DFT results

compound & symmetry & functional & result \\
\hline
Th-Fe-Co compound ThFe$_{2}$Co$_{3}$ & P6/mmm & DFT-r2SCAN & average volume per atom 14.7 Å3/atom \\
lutetium manganese sulfide Lu$_{2}$MnS$_{4}$ & Fd$\bar{3}$m & PBEsol+DMFT at 600 K, paramagnetic & largest DMFT instantaneous on-site magnetic moment (z component) 4.80 μ_B; maximum persistent local magnetic moment along one axis in the paramagnetic state (DMFT) 4.8 μ_B; E$_{g}$ (DMFT, paramagnetic) 2.2 eV \\
BrRhTe & F$\bar{4}$3m & DFT-PBE & total magnetic moment per atom 0.00 Bohr magnetons per atom \\
cesium manganese fluoride Cs$_{2}$MnF$_{5}$ & Cmc2$_{1}$ & PBE+U & average volume per atom 23.6 Å3/atom \\